CaZn2P (space group Cm), on the lattice of CaAu2P | LDA | density of states within about 0.2 eV of the Fermi level: 0.383 states/eV per atom | mean Fermi velocity: 5.360 10⁵ m/s | Drude plasma energy (mean over directions): 4.017 eV | resistivity times mean free path, ρλ (mean over directions): 18.68 10⁻¹⁶ Ω m²
Pt2ZrGe3 (space group Pm, no. 6) | PET-OMat-S (machine-learned potential) (remark: doubtful: it relaxed to a cell whose proportions differ from the given one's by over 8%) | shear modulus (Hill average): 21.48 GPa | Young's modulus (Hill average): 60.32 GPa | Poisson's ratio (Hill average): 0.404 | longitudinal speed of sound in a polycrystal: 3.680 km/s | transverse speed of sound in a polycrystal: 1.478 km/s | elastic Debye temperature: 184.6 K
H4GeNCl3 (space group R3, no. 146), at a pressure of 2 GPa | HSE06+D3 | calculated smallest direct gap: 1.871 eV
WZr (space group Fd-3m, no. 227) | HSE06 | volume: 18 Å³ per atom
NaAlZrO4 (space group I-4) | HSEsol | calculated smallest direct gap: 5.860 eV | hole mass (harmonic mean over directions): 3.175 m_e
Zn5Hg2S6Se (space group Imm2) | PET-OMat-S (machine-learned potential) | formation energy: -0.6 eV per atom
Al2MgGe2 (space group P-3m1, no. 164) | HSE06 | density of states within about 0.2 eV of the Fermi level: 0.078 states/eV per atom
ordered Cd0.6Hg0.4Se0.2Te0.8 (space group R3m, no. 160), biaxial ε∥ = -1.6%, (10-10) plane | Stillinger-Weber (force field) | energy relative to the unstrained cell: 3.983 meV/atom | mean in-plane stress, positive in tension: -1.239 GPa
AuAgRh2Hf8 (space group I4/mmm, no. 139), biaxial ε∥ = -2%, (110) plane | PBEsol (remark: without LO-TO splitting) | highest zone-center phonon: 182 cm⁻¹
Y3LaSr3O9 (space group R3, no. 146), same cell size and shape as Ba3LaY3O9 | r2SCAN | lowest optical phonon at the zone centre (negative if imaginary): 32.65 cm⁻¹ | mean electronic relative permittivity: 3.668 | long-wavelength refractive index (mean over directions): 1.915 | birefringence (extraordinary less ordinary index): 0.015
Ga2Re2YC (space group P4/mmm, no. 123) | MACE-MPA-0 (machine-learned potential) | volume: 15 Å³ per atom
InAuNi2 (space group P4/mmm, no. 123) | HSE06 | elastic constant C33: 197.4 GPa | elastic constant C44: 94.22 GPa | Poisson's ratio (Hill average): 0.315 | longitudinal speed of sound in a polycrystal: 4.450 km/s | transverse speed of sound in a polycrystal: 2.314 km/s | elastic Debye temperature: 317.0 K